Simulation summary

When Nb on the Zr site paired with the O vacancy (NbZr–VO) in baddeleyite (ZrO2) (charge 0, spin 1/2, on the O site with 4 Zr at a mean 2.21 Å, about C1 symmetry, nucleus: Zr with 7 O at 2.05 to 2.28 Å, 3.41 Å from the atom with the most spin) is calculated with HSE (remark: hardly checked against measurements for such a metal; the isotropic part is numerically unsure by about 3 MHz; the isotropic part lacks core polarization), the isotropic component of the ⁹¹Zr hyperfine tensor is -9.00 MHz.